First-principles data

At the RPBE level, diffusion of the Ru vacancy along the coincidence interface of RuAl(110) with O-terminated α-quartz SiO2(0001) (matched at 10:6 surface cells, rotated by 0°, SiO2 strained by 1.1% and -1%) (remark: the same calculation in r2SCAN missed its lab check; an idealized interface; not relaxed in its magnetic state; the interface was relaxed in a higher electronic state) shows a migration barrier (along [001]) of 4.78 eV.
At the r2SCAN level, diffusion of the interstitial F in bulk CoSi2 (remark: this method missed its lab check; some host atoms leave their sites in the lowest form) shows a migration barrier of 1.57 eV.
At the PBEsol on r2SCAN geometries level, vacancy-assisted In migration in Al1 Os1 [Pm-3m] (on Os's site, paired with a vacancy of Os) (remark: not checked against measurements; an upper bound; activation energies built on it missed their lab check) shows a migration barrier (in all three dimensions) of 3.14 eV and a top of the highest hop in which the guest moves (above the lowest guest-vacancy pair) of 2.16 eV.
At the r2SCAN level, Σ3 (112)[1-10] symmetric tilt grain-boundary diffusion of the substitutional Ag–vacancy pair, vacancy on Ru sites, in CsCl-type RuAl (remark: not checked against measurements; a path might leave an antisite behind) shows a migration barrier (along [11-1]) of 3.21 eV, a migration barrier in the easiest direction minus the bulk's of 0.27 eV and a migration barrier in the easiest direction minus the bulk's, plus the segregation energy of -0.39 eV.